Simulation summary

## WAsS5 [#15]
MACE-MPA-0 (machine-learned potential) results
bulk modulus B_0: 29 GPa

## SnMo3Se6Te2 [#156], at 4.5 GPa
rev-vdW-DF2 results
N(E) within ~0.4 eV of E_F: 0.573 states/eV per atom

## titanium platinum oxide TiPtO4 [#10]
HSE06+D3(BJ) results
remark: doubtful: it includes the strain energy of another functional's geometry
formation energy: -1.84 eV per atom

## lead zinc telluride PbZn3Te4 [#160]
DFT (PBEsol) results
average volume per atom: 31.6 Å³/atom

## intermetallic Ta5NbMo6 [#71], (100) biaxial strain, ε = -3%
r2SCAN meta-GGA results
average volume per atom: 16.2 Å³/atom

## strontium silicide Sr2Si3 [#63], (001) biaxial strain, ε = +2.4%
r2SCAN meta-GGA results
N(E) within ~0.2 eV of E_F: 0.429 states/eV per atom
strain energy per atom: 8.790 meV atom⁻¹
⟨σ_∥⟩ (tension positive): 2.361 GPa

## Pt4NiAg [P4/mmm], spins alternating (110) planes
DFT (PBEsol) results
remark: doubtful: differences from other cells or methods may come from unequal k-meshes, smearings or other settings
N(E) within ~0.4 eV of E_F: 1.253 states/eV per atom

## intermetallic Hf8Cr [#139]
r2SCAN+rVV10 results
average volume per atom: 20.8 Å³/atom

## gold vanadium fluoride AuVF6 [#148]
HSE06 hybrid DFT results
calculated electronic band gap: 1.93 eV

## intermetallic Ta2Ni2Au [#127]
r2SCAN meta-GGA results
N(E) within ~0.2 eV of E_F: 0.837 states/eV per atom

## hafnium vanadium tungsten oxide HfV2WO10 [#75], at 10 GPa
HSE06 hybrid DFT results
strong optical absorption onset E_onset at 10 μm⁻¹: 4.624 eV
R(589 nm): 15.22 %
refractive index at a wavelength of 589 nm: 2.279
imaginary refractive index (589 nm): 0.000
refractive index at a wavelength of 193 nm: 2.182
imaginary refractive index (193 nm): 1.305

## Cu3NS4 [#121]
r2SCAN meta-GGA results
formation energy: 0.16 eV per atom